Simulation summary

[r²SCAN] ScRuGe (space group P-62m): Re εr at 633 nm wavelength = 4.7, imaginary relative permittivity (2nk) at 633 nm = 22
[r2SCAN shifted to the HSE06 gap + spin-orbit coupling] Sn2Sb2Se5 (space group P-3m1): n∞ = 5.66, electronic dielectric constant = 32.1, refractive index at 589 nm = 5.21, birefringence Δn at long wavelengths = 0.313, Δn at 589 nm = 1.211, direct absorption edge (α = 1 μm⁻¹) = 0.46 eV
[r²SCAN] Sr4PtTi3O12 (space group P4/m): splitting of the top two valence bands = 0.31 eV
[r2SCAN+rVV10] Rb2TlNpS4 (space group P2/m): maximum local spin magnetic moment μ_spin within a sphere = 2.61 μB
[r²SCAN] VPd5Cu2 (space group I4/mmm): V 3d projected DOS at the Fermi level (states/eV per V atom) = 2.08, Pd 4d projected DOS at the Fermi level (states/eV per Pd atom) = 0.35, Cu 3d projected DOS at the Fermi level (states/eV per Cu atom) = 0.17
[r²SCAN] Sr4Ca3Sn3N2 (space group Cmmm), tin-119 Mössbauer spectra: average isomer shift relative to CaSnO3 or SnO2 = 1.94 mm/s
[r²SCAN] Cs3(B12Cl12)I (space group R-3m): heat of formation = -1.14 eV atom⁻¹
[r²SCAN] Nb2PtGa (space group P4/mmm): ⟨q_Bader⟩(Nb) = 0.85 e, ⟨q_Bader⟩(Pt) = -1.57 e, ⟨q_Bader⟩(Ga) = -0.13 e
[r²SCAN] Sc5Mg4Al (space group P4/mmm): single-crystal elastic constant C11 = 74.5 GPa, single-crystal elastic constant C12 = 44.1 GPa, single-crystal elastic constant C13 = 50.7 GPa, single-crystal elastic constant C33 = 67.0 GPa, single-crystal elastic constant C44 = 67.4 GPa, single-crystal elastic constant C66 = 58.9 GPa
[r²SCAN] Sc2Au4Al3 (space group Cmce): density of states at the Fermi level = 0.36 per eV per atom
[r2SCAN+U] Sr3LaCu4O8 (space group Pmc21): total magnetic moment per atom = 0.00 μB/atom
[r²SCAN] CaRu2GeN (space group Cmcm): unscreened intraband plasma energy = 3.60 eV, minimum unscreened plasma energy over polarizations = 3.28 eV, lowest volume plasmon energy Ep = 17.84 eV, percentage of solar radiation absorbed by an opaque slab = 45 %, T_lum (film thickness 10 nm) = 21 %, width of the photon-energy range with hyperbolic dispersion = 0.00 eV
[r2SCAN+rVV10] NpSb2 (space group Cmce): density of states at the Fermi level = 0.28 per eV per atom
[r2SCAN+rVV10] KEuPS4 (space group Pnma): pressure coefficient of the band gap dE_g/dP = -28.9 meV/GPa, calculated volume deformation potential of the band gap aV = 0.66 eV, calculated volume deformation potential of the minimum direct band gap = 0.72 eV, volume dependence of the magnetic moment, ∂ln m/∂ln V = 0.00, inverse volume compressibility = 23.0 GPa
[r²SCAN] Sr2Pt4AuSi3 (space group P-4m2): mean atoms-in-molecules (AIM) basin volume for Sr = 16.9 Å3, mean atoms-in-molecules (AIM) basin volume for Pt = 24.3 Å3, mean atoms-in-molecules (AIM) basin volume for Au = 20.8 Å3, mean atoms-in-molecules (AIM) basin volume for Si = 13.3 Å3
[r²SCAN] Pd8Al2Sb (space group C2/m): CIE 1976 lightness = 80, CIELAB red-green coordinate a* = 0.00, b* = 6, chroma (C*ab) = 6
[r²SCAN] YCm4N5 (space group I4/m): mean atoms-in-molecules (AIM) basin volume for Y = 13.3 Å3, mean atomic basin volume of curium from Bader analysis = 17.6 Å3, mean atoms-in-molecules (AIM) basin volume for N = 14.7 Å3
[r²SCAN] BaSr3Pd (space group Pm-3m): Re εr at 633 nm wavelength = -4.2, imaginary relative permittivity (2nk) at 633 nm = 10
[r²SCAN] Na3Np3SnS8 (space group R-3m): local magnetic moment on Np = 3.53 μB, local magnetic moment on Sn = 0.04 μB
[r²SCAN] Y5BSe4 (space group I4/m): B0 = 79 GPa
[r2SCAN+rVV10] C33H33Fe3MoO3P3 (space group R3): mean atoms-in-molecules (AIM) basin volume for Mo = 14.0 Å3, mean atoms-in-molecules (AIM) basin volume for Fe = 10.2 Å3, mean atoms-in-molecules (AIM) basin volume for H = 7.2 Å3, mean atoms-in-molecules (AIM) basin volume for C = 10.8 Å3, mean atoms-in-molecules (AIM) basin volume for P = 13.2 Å3, mean atoms-in-molecules (AIM) basin volume for O = 19.1 Å3
[r²SCAN] Ag2Zn3Al7 (space group P2/m) (remark: metallic, and in good metals electrons carry most of the heat): B/G = 2.99, longitudinal wave velocity = 4.81 km s⁻¹, S-wave velocity VS = 2.31 km s⁻¹, mean sound velocity vm = 2.60 km s⁻¹, Debye characteristic temperature = 303 K, lower limit of lattice thermal conductivity = 0.80 W/m·K
[r²SCAN] Ca3Ag8Bi (space group R3m): atomic volume = 21.8 A^3/atom
[r2SCAN shifted to the HSE06 gap + spin-orbit coupling] Bi(SH)S (space group Pnma): n∞ = 3.03, electronic dielectric constant = 9.20, refractive index at 589 nm = 3.73, birefringence Δn at long wavelengths = 0.419, Δn at 589 nm = 0.803, direct absorption edge (α = 1 μm⁻¹) = 2.07 eV
[r2SCAN shifted to the HSE06 gap] LiAcMn2H8 (space group R-3): n∞ = 2.49, electronic dielectric constant = 6.22, refractive index at 589 nm = 2.80, birefringence Δn at long wavelengths = 0.038, Δn at 589 nm = 0.006, direct absorption edge (α = 1 μm⁻¹) = 2.34 eV
[r2SCAN+rVV10] NaCu2HfCl8 (space group P-1): DOS effective mass m*_DOS (holes) = 6.8 m0, NV (300 K) = 4.5e+20 cm⁻³, spacing between the uppermost valence band and the next one of like spin = 0.36 eV
[r²SCAN] Ir2S3 (space group R-3c): calculated Eg = 1.35 eV
[r2SCAN+rVV10] Y6MnSb2 (space group P-62m): volume dependence of the magnetic moment, ∂ln m/∂ln V = 0.60, inverse volume compressibility = 59.1 GPa
[r²SCAN] ScNi5Al2 (space group I4/mmm): Re εr at 633 nm wavelength = 0.51, imaginary relative permittivity (2nk) at 633 nm = 27
[r²SCAN] Mg7Zr (space group Fm-3m): smallest magnesium–magnesium separation d_min = 3.17 Å, minimum Mg–Zr interatomic distance = 3.17 Å
[r²SCAN] Zr2CuSb3 (space group P-4m2): ⟨q_Bader⟩(Zr) = 1.47 e, ⟨q_Bader⟩(Cu) = -0.27 e, ⟨q_Bader⟩(Sb) = -0.89 e
[r²SCAN] Sc5AsP4 (space group I4/m): atomic volume = 19.1 A^3/atom